Simulation summary

Q: What does optB86b-vdW give for an AbA–BcB–CaC–BcB–AbA–BcB-stacked 6-layer WS2 slab (anion positions in capital letters, lowest atomic plane first) (remark: not checked against measurements)?
A: The lattice constant set equal to that of the freestanding monolayer is 3.168 Å, the out-of-plane potential difference (top minus bottom, in vacuum) is -57.3 mV and the out-of-plane dipole moment per unit area P_2D (positive upward) is -0.507 pC/m.